DFT results

DD-r2SCAN run on alpha-quartz silica, substitutional Ga impurity at the Si site complexed with H in an interstitial position (Ga_Si–H_i), net magnetization 1 μB (q = +1), 0 μB (q = 0) (remark: from an extrapolated curve; such barriers missed their lab check, and real ones can be far lower) finished: classical capture barrier from the configuration-coordinate curves (hole capture at charge 0) = 0.04 eV
PBEsol ΔSCF on r2SCAN geometries run on monoclinic zirconia in #14, substitutional Cl impurity at the O site complexed with an O interstitial (Cl_O–O_i), charge -1, on the O site with 3 Zr at 2.05 to 2.16 Å, atom: Cl with 4 Zr at 2.47 to 2.84 Å and 10 O at 2.53 to 3.05 Å, part of the defect (remark: such values missed their lab check, which had only other elements) finished: core-level Cl 2p binding-energy shift (relative to Cl on O's site at charge +1) = -0.60 eV
transition-state theory on rev-vdW-DF2//r2SCAN+rVV10 run on Ru(0001) (clean surface), reaction [C5HF6O2]* + Hf(NMe2)4 → NMe2* + [C5HF6O2]Hf(NMe2)3* (Hf(NMe2)4 = tetrakis(dimethylamido)hafnium) at a full inhibitor layer of hexafluoroacetylacetone (enol) (bound by Hhfac → C5HO2F6* + ½ H2; 2.5 per nm²), in-plane cell area 1.57 nm², pressure of the gas 10 Pa (remark: not checked against measurements; from a constrained structure, not a true saddle; with estimated vibrations) finished: log10 of the rate constant of the reaction from the adsorbed state in s⁻¹ (250 °C) = -20.1
PBE0-D3(BJ)//ωB97X-D3(BJ) run on the gas-phase ion-pair formation e⁻ + CH2(SiMe3)2 → (CH3)3SiCH2Si(CH2)(CH3)2⁺ (rearranged) + H⁻ + e⁻, parent molecule: bis(trimethylsilyl)methane (remark: not checked against measurements) finished: thermochemical threshold energy at 0 K = 9.33 eV
scalar-relativistic PBE0 run on isolated system of one neutral scandium atom and one neutral rubidium atom, lowest-energy state found, zero impact parameter, as a function of c.m. collision energy (remark: not checked against measurements) finished: distance of closest approach (at 1000 eV) = 0.555 Å, distance of closest approach (at 3000 eV) = 0.383 Å
r2SCAN+rVV10 run on Hf-doped wurtzite Al0.75Sc0.25N with Hf on 6.25% of cation sites and charge-compensating vacancies on 2.08% of cation sites, (0001) film, +2% epitaxial strain, one Al32Sc12Hf3N48 SQS supercell, single-domain state (remark: not checked against measurements) finished: piezoelectric constant e31 = -0.63 C/m², piezoelectric constant e15 = -0.09 C/m², piezoelectric constant e31,f of a clamped film = -3.05 C/m²
optB88-vdW//rev-vdW-DF2 run on reaction Rh(hfac)* → Rh(CF3C(O)CC(CF3)O)* + H* on Rh(111), hfac: hexafluoroacetylacetonate (remark: this method puts whole depositions too far uphill) finished: reaction energy (each species adsorbed separately) = 0.07 eV
ωB97M(2)//PBE0-D3(BJ) run on gas-phase reaction Nb(O)Et3 → Nb(O)Et2 + Et (remark: not checked against measurements) finished: bond dissociation enthalpy at 298 K = 261.6 kJ/mol
TASK run on an O vacancy near the interface of amorphous Al2O3 on amorphous InGaZn4O7, 0.7 Å into the amorphous Al2O3 from interface 1 (remark: one site in one model; one charge is only metastable; includes a wider rearrangement of the stack; a lower structure may be missing; the same calculation in HSE06 missed its lab check) finished: transition level above valence band of amorphous InGaZn4O7 (+2/+1) = 3.06 eV, transition level above valence band of amorphous InGaZn4O7 (+2/0) = 2.41 eV
ωB97M-V//r2SCAN+rVV10 run on amorphous Si3N4 with 4.3 NH2 and 4.3 NH per nm², reaction N-H* + Ru(EtCp)2 → N-Ru(EtCp)* + EtCpH (Ru(EtCp)2 = bis(ethylcyclopentadienyl)ruthenium), 1.16 nm² cell (remark: r2SCAN+rVV10 missed its lab check on barriers; a higher saddle may lie on the way; a lower path may exist; crowded by its periodic images; its edge-sharing tetrahedra may be unusually reactive; one patch of a glass that a learned potential made; the slab has a lower form) finished: activation barrier (from the adsorbed state) = 3.03 eV
scalar-relativistic r2SCAN run on isolated system of one neutral silver atom and one neutral mercury atom, interaction energy as a fraction of the bare internuclear repulsion, lowest state identified (remark: not checked against measurements) finished: screening function (0.9 Å apart) = 0.00809, screening function (1 Å apart) = 0.00574, screening function (1.1 Å apart) = 0.00410, screening function (1.2 Å apart) = 0.00293, screening function (1.3 Å apart) = 0.00211, screening function (1.4 Å apart) = 0.00150
r2SCAN-D4//ωB97X-D3(BJ) run on gas-phase dissociative ionization e⁻ + Ge(O)Me2 → Ge(O)Me⁺ + CH3 + 2 e⁻ (remark: not checked against measurements) finished: thermochemical threshold energy at 0 K = 10.71 eV
r2SCAN-D4//PBE0-D3(BJ) run on gas-phase reaction Al(N(CH3)2)F2 → AlHF2 + CH3NCH2 (remark: the same calculation in ωB97M-V missed its lab check on main-group barriers; the saddle lies below the separated products) finished: activation enthalpy at 298 K (one step) = 145.2 kJ/mol
B3LYP-D4/C-PCM run on second transition state in the aqueous cleavage of the Ge-H bond of Ge(SiH3)2F-H (a cluster model of SiGe) by water, 3 further explicit waters, in pure water, associative path; at this point: Ge-H breaks and 4 H transfers finished: Ge-H distance (bond to the leaving group) = 1.842 Å, magnitude of the imaginary frequency = 914 cm-1
rev-vdW-DF2 run on elementary step CF2C(O)CC(CF3)O* + * → CF3C(O)CCO* + CF2* on Ir(211) finished: C-C distance in the transition state (breaking bond) = 2.08 Å, magnitude of the transition state's imaginary frequency (rigid slab) = 468 cm-1, net Bader charge on the adsorbate in the transition state = -0.67 e, zero-point correction to the forward barrier = -0.06 eV
RPBE//rev-vdW-DF2 run on reaction Sc(Me-amd)* + H* → Sc* + HMe-amd* on Sc/Si-terminated ScSi(010) (axes c < a < b), HMe-amd: N,N'-dimethylacetamidine, Me-amd: N,N'-dimethylacetamidinate (remark: the program warned about an electronic state) finished: activation barrier from the separately adsorbed reactants = 2.59 eV